Computed values

Compound  Symmetry  System  Functional  Minimum C-B distance [angstrom]  Minimum C-Zr distance [angstrom]  Distance from C to the nearest ideal B lattice site [angstrom]  Jump length λ of the carbon atom [angstrom]
ZrB2  P6/mmm  C migration by the interstitial mechanism, on the way C takes a site of B and pushes that atom out, at the highest saddle for diffusion in three dimensions, C next to 2 B and 2 Zr  r2SCAN  1.58  1.97  1.56  1.99